| Compound | Space group | Case | Functional | d(Mg–Si) for the 4 closest Si atoms [Å] | Mg–Si bond-stretching force constant (4 nearest Si neighbours) [eV/Å²] |
|---|---|---|---|---|---|
| zinc-blende GeSi | F-43m | Mg on Ge's site, ordered model, charge -2 | r²SCAN | 2.49 | 6.5 |